First-principles data

## ordered In$_{0.5}$Al$_{0.5}$N [P3m1], -2% biaxial strain in the (0001) plane
HSEsol results
theoretical band gap: 1.82 eV
experiment: In0.5Al0.5N (alloy, wurtzite, P63mc): optical gap 2.56 eV (film, sputtered on sapphire, degenerate n-type 10^20-10^21 cm-3, Burstein-Moss shifted)

## HfZr3S8 [Pmm2]
HSE06@PBE results
theoretical band gap: 1.88 eV

## BAl$_{2}$N$_{3}$ [P3m1], at 12 GPa
DFT-PBEsol results
theoretical band gap: 2.94 eV

## beta-Si$_{3}$N$_{4}$, +1% uniaxial strain along [11-20]
GFN1-xTB (tight binding) results
theoretical band gap: 4.79 eV
experiment: unstrained Si3N4 (amorphous): band gap 5.0 eV (stoichiometric)

## Zr$_{3}$CN$_{2}$ [C2/m], C2/m order with 50% unlike pairs
vdW-DF-cx results
theoretical band gap: 0.00 eV

## WC-type NbN, +2.4% biaxial strain in the (10-10) plane, other dimensions held
DFT (LDA) results
theoretical band gap: 0.00 eV
experiment: unstrained NbN (phase not stated): band gap 0 eV (a metal, no gap)

## ordered PtGe$_{0.5}$Si$_{0.5}$ [Pmma], +2% biaxial strain in the (001) plane
DFT-PBEsol results
theoretical band gap: 0.00 eV

## NdOI [P4/nmm]
HSEsol results
theoretical band gap: 3.71 eV